Compound; Case; Method; Remark; Ga 2p core-level shift (CLS) from the mean Ga binding energy in the pristine film [eV]
reduced-density amorphous InGaZnO4 (ρ = 5.53 g cm⁻³); "Ga atom (with a share of the trapped electrons; neighbours O at 1.81, 1.85 and 1.89 Å; nearest metal Zn at 2.59 Å; 1.56 Å from the defect) at an O vacancy (charge 0; the missing O was bonded to 1 In, 1 Ga and 1 Zn; nearest metals Ga at 1.6 Å, In at 1.8 Å, Zn at 1.9 Å, Zn at 3.1 Å and Zn at 3.1 Å)"; r2SCAN ΔSCF; "not checked against measurements; a learned potential made the glass; includes a lasting rearrangement of the glass"; -0.60